{"formula": "a-SiO₂ terminated by OH at an areal density of 4.1 nm⁻²", "case": "band of the bend of SiH bonded to two Cl and O (mixed with the skeletal bend at SiH bonded to two Cl and O; the higher in wavenumber of 2 such; one mode per cell) at the reacting site before the step O-SiHCl2* + H2O → O-SiHCl(OH)* + HCl (earlier: SiHCl3 binds at O-H and loses Cl as HCl), 1.5 nm² cell", "xc": "rev-vdW-DF2", "remark": "not checked against measurements; one small patch, and a learned potential made the glass", "infrared intensity (per cell, field normal to the surface) [km/mol]": 7.5}
{"formula": "otherwise H-covered Si(111)", "case": "band of the Si-H stretch of SiH bonded to three Si (2 modes per cell) at the reacting site before the step SiH2Cl2(g) → SiHCl2* + H* (at two neighbouring top atoms (bare Si and bare Si)), 1.2 nm² cell", "xc": "rev-vdW-DF2", "remark": "not checked against measurements", "infrared intensity (per cell, field normal to the surface) [km/mol]": 27}
{"formula": "amorphous Al2O3 with 7.2 OH per nm²", "case": "band of the umbrella of CH3 bonded to Si (3 modes per cell) at the reacting site after the step O-H* + SiMe3(NMe2) → O-SiMe3* + HNMe2, 1.1 nm² cell", "xc": "rev-vdW-DF2", "remark": "not checked against measurements; one small patch, and a learned potential made the glass; the product may have lower forms", "infrared intensity (per cell, field normal to the surface) [km/mol]": 31}
{"formula": "hydroxylated monoclinic HfO2(-111), with 2.3 terminal OH and 2.3 bridging OH per nm²", "case": "band of the torsion of OH bonded to Hf (3 modes per cell), 1.3 nm² cell", "xc": "rev-vdW-DF2", "remark": "not checked against measurements", "infrared intensity (per cell, field normal to the surface) [km/mol]": 100}
{"formula": "NH₂/NH-terminated β-Si₃N₄(0001) (6.0 NH₂ nm⁻², 6.0 NH nm⁻²)", "case": "band of the symmetric N-C stretch of CH3 bonded to N (mixed with the rock of CH3 bonded to N; 2 modes per cell) at the reacting site after the step N-H* + SiMe2(NMe2)2 → N-SiMe(NMe2)2* + CH4, 1.5 nm² cell", "xc": "DFT-PBEsol", "remark": "not checked against measurements; the product may have lower forms", "infrared intensity (per cell, field normal to the surface) [km/mol]": 38}
{"formula": "OH/H-terminated Ge(100)-(2×1) (one of each per dimer, all OH on the same side of the dimer row)", "case": "band of the Ge-O stretch of OH bonded to Ge (one mode per cell) at the reacting site after the step O-H* + Hf(NMe2)4 → O-Hf(NMe2)3* + HNMe2, 1.3 nm² cell", "xc": "DFT-PBEsol", "remark": "not checked against measurements; the product may have lower forms", "infrared intensity (per cell, field normal to the surface) [km/mol]": 11}